the reaction Ir(C2H4)2Cp(g) + 4 AlH(CH3)2(g) → IrAl(s) + AlCp(g) + 2 Al(CH3)3(g) + 2 C2H4(g) + H2(g) + 2 CH4(g)
functional: ωB97M(2) with measured sublimation enthalpies and rev-vdW-DF2's formation energy of the solid
remark: the same calculation in ωB97M-V missed its lab check
ΔHr at 298 K: -3.18 eV

the reaction Mo(N(CH3)2)4(g) + 2/3 Si3H8(g) → MoSi2(s) + 4 CH3NCH2(g) + 14/3 H2(g)
functional: ωB97M-V with measured sublimation enthalpies and rev-vdW-DF2's formation energy of the solid
remark: this method missed its lab check
ΔHr at 298 K: -0.05 eV